| Formula | Case | Theory | Remark | Change in the interfacial barrier EC − EF on ferroelectric switching (P away from minus toward the electrode) [eV] |
|---|---|---|---|---|
| shorted FeCAP made of (001)-oriented Pca21 HfO2 and (111)-oriented, titanium-terminated TiN electrodes | single-domain slab with 8 cation planes, rock-salt-structured TiN strained to match it, abrupt contacts, P = 0 for cubic fluorite | PBEsol with a finer k-mesh on r²SCAN+rVV10 geometries | the same calculation in r2SCAN+rVV10 missed its lab check; includes any change in the interface's bonding | -0.14 |